DFT results

- In2CaGeO6 (R3), R3 ordering, 80% unlike pairs: DFT-PBEsol energy relative to the R-3 order with 40% unlike pairs -17.65 meV/atom